At the r2SCAN+U level, CuPdO2 (Fmmm) shows a net spin moment of 0.00 μB/atom. At the r2SCAN+U level, Mn3SiO8 (C2/m) shows a B_0 of 262 GPa. According to r2SCAN+rVV10, MgMn2Rh2P4 (P21/m) has a formation energy from the elements of -0.59 eV/atom. At the r2SCAN level, LuFe4Si2(1 2 1) (Pnnm) shows a work function of 4.17 eV.